Simulation summary

Crystal & Space group & System & experiment & Method & Remark & Calculated band gap [eV] \\
\hline
La$_3$Hg & I4/mmm, No. 139 & - & - & DFT-PBEsol & - & 0.00 \\
CsI & Fm-3m & - & CsI (CsCl type, Pm-3m): band gap 6.1 eV (mostly low-temperature values) & DFT (r2SCAN) & - & 4.46 \\
ZrO$_2$ & Pbcn, No. 60 & - & ZrO2 (phase not stated): band gap 5.8 eV & TASK & - & 5.48 \\
B2 RbI & - & - & RbI (rocksalt, Fm-3m): band gap 6.1 eV & DFT (r2SCAN) & - & 4.16 \\
Rb$_2$TaNbO$_6$ & Pmm2, No. 25 & under 10 GPa & - & DFT-PBE & - & 1.95 \\
Cd$_4$TeSe$_3$ & P-43m, No. 215 & - & - & DFT-PBE & - & 0.52 \\
Mg4SeTe3 & P3m1 & -1% biaxial strain in the (0001) plane & - & HSE06@PBE & - & 2.85 \\
HfSiO$_4$ & Cmmm, No. 65 & in the unit cell of GeSiO$_4$ & unstrained HfSiO4 (amorphous): band gap 6.0 eV & HSEsol & - & 3.52 \\
ScGaN$_2$ & P3m1, No. 156 & - & - & DFT-PBE & - & 2.08 \\
In$_3$GaTe$_2$Se$_2$ & P3m1, No. 156 & (0001) plane strained biaxially by +2.4% & - & HSE06@PBE & doubtful: a single step from semilocal orbitals may not be sound here & 0.30 \\
HfZrO$_4$ & Pmmn, No. 59 & sheared by +6.75% between the [100] and [001] axes & - & GW (G0W0@PBE) & - & 5.85 \\
MnGe$_3$Se$_3$Te & P4/mmm, No. 123 & - & - & DFT-PBE & not the ground state & 0.00 \\
CN$_{2}$Ti$_{2}$W & Imm2, #44 & - & - & MS2 & - & 0.00 \\
Al2AsP & P-4m2 & -3% uniaxial strain along [001] & - & GW (G0W0@PBEsol) & - & 1.76 \\
MoReS4 & - & sheet, +1.6% biaxial strain in its plane & - & DFT (r2SCAN) & - & 0.00 \\
GeSi2N4 & Pm & -0.8% uniaxial strain along [100] & - & DFT (LDA) & - & 3.83 \\